First-principles data

Within r2SCAN+rVV10, the band of the C-C stretch of CH3 bonded to C (the lower in wavenumber of 2 such; 2 modes per cell) at the reacting site after the step O-SiMe3* + [AlMe2(OiPr)]2 → O-Al2Me3(OiPr)2* + SiMe4 (earlier: SiMe3(NMe2) binds at O-H and loses NMe2 as HNMe2) on hydroxylated (101) face of α-cristobalite SiO2 with 4.9 OH nm⁻² present as single silanols (cell area 1.6 nm²) (remark: such values missed their lab check in r2SCAN+rVV10; the product may have lower forms) is found to have a harmonic freq. (intensity-weighted avg.) of 852 cm^-1 and a harmonic wavenumber after deuteration (H → D) of 738 cm^-1.